DFT results

Task: estimate the r2SCAN result for Ga₆PuPa in P6̄m2, no. 187.
Answer: interband ε2 (0.5 eV) 78, interband ε2 (0.75 eV) 56, interband ε2 (1 eV) 47, interband ε2 (1.25 eV) 41, interband ε2 (1.5 eV) 36 and interband ε2 (2 eV) 27

Task: estimate the r2SCAN result for Ru3Al2Ge in Cmmm.
Answer: interband ε2 (0.5 eV) 37, interband ε2 (0.75 eV) 10, interband ε2 (1 eV) 4.4, interband ε2 (1.25 eV) 2.9, interband ε2 (1.5 eV) 2.3 and interband ε2 (2 eV) 4.4

Task: estimate the r2SCAN result for Ga₂La₄Si₅ in P2/m, no. 10.
Answer: interband ε2 (0.5 eV) 45, interband ε2 (0.75 eV) 34, interband ε2 (1 eV) 29, interband ε2 (1.25 eV) 31, interband ε2 (1.5 eV) 30 and interband ε2 (2 eV) 19

Q: What does r2SCAN give for Nb₅Zr in Cmmm, no. 65?
A: The interband ε2 (0.5 eV) is 107, the interband ε2 (0.75 eV) is 52, the interband ε2 (1 eV) is 32, the interband ε2 (1.25 eV) is 20, the interband ε2 (1.5 eV) is 18 and the interband ε2 (2 eV) is 16.

Q: What does r2SCAN give for AlAu₂Ag₂ in Cmc2₁, no. 36?
A: The interband ε2 (0.5 eV) is 112, the interband ε2 (0.75 eV) is 50, the interband ε2 (1 eV) is 36, the interband ε2 (1.25 eV) is 28, the interband ε2 (1.5 eV) is 22 and the interband ε2 (2 eV) is 13.

Q: What does r2SCAN give for Pd₃Hf in Pm3̄m, no. 221?
A: The interband ε2 (3 eV) is 29 and the interband ε2 (5 eV) is 8.7.

Task: estimate the r2SCAN result for ordered ScSe₀.₂₅S₀.₇₅ in P6₃/mmc, no. 194.
Answer: interband ε2 (0.5 eV) 94, interband ε2 (0.75 eV) 36, interband ε2 (1 eV) 20, interband ε2 (1.25 eV) 30, interband ε2 (1.5 eV) 16 and interband ε2 (2 eV) 3.7

Task: estimate the r2SCAN result for Al₅Cu₃Sr in Cmcm, no. 63.
Answer: interband ε2 (3 eV) 16 and interband ε2 (5 eV) 4.6

Q: What does r2SCAN+rVV10 give for telluronevskite (Bi₃TeSe₂)?
A: The interband ε2 (0.5 eV) is 23, the interband ε2 (0.75 eV) is 20, the interband ε2 (1 eV) is 17, the interband ε2 (1.25 eV) is 16, the interband ε2 (1.5 eV) is 19 and the interband ε2 (2 eV) is 30.

Q: What does r2SCAN give for CaLa2PtAl3Ge2 in Amm2?
A: The interband ε2 (0.5 eV) is 17, the interband ε2 (0.75 eV) is 8.8, the interband ε2 (1 eV) is 16, the interband ε2 (1.25 eV) is 23, the interband ε2 (1.5 eV) is 25 and the interband ε2 (2 eV) is 24.

Task: estimate the r2SCAN result for InLa₂ in Cmcm, no. 63.
Answer: interband ε2 (0.5 eV) 83, interband ε2 (0.75 eV) 62, interband ε2 (1 eV) 45, interband ε2 (1.25 eV) 31, interband ε2 (1.5 eV) 29 and interband ε2 (2 eV) 25

Task: estimate the r2SCAN result for EuFr₂F₄ in I4/mmm, no. 139.
Answer: interband ε2 (0.5 eV) 0.10, interband ε2 (0.75 eV) 0.08, interband ε2 (1 eV) 0.08, interband ε2 (1.25 eV) 0.11, interband ε2 (1.5 eV) 0.19 and interband ε2 (2 eV) 0.37